Calculated properties

clean W(110) surface after addition of 1.2 Cl/nm², recoil ejection of WCl from the surface, outward normal recoil on the WCl moiety as a whole, bridging ligands shared with neighbours included, surface coordination 10 W-W/2 Cl-W, W 1.91 Å down from the highest atom, 0.85 nm² surface cell, 0 K, 11.95 eV, one trajectory
functional: r2SCAN molecular dynamics
sphere-integrated magnetic moment on the WCl fragment after 175.95 fs: 3.57 Bohr magnetons
sphere-integrated magnetic moment on the WCl fragment after 242.75 fs: 3.88 Bohr magnetons
sphere-integrated magnetic moment on the WCl fragment after 349.92 fs: 3.91 Bohr magnetons